DFT results

According to DFT-PBEsol, Sc2O2Se in No. 71 has a formation energy of -3.0 eV/atom.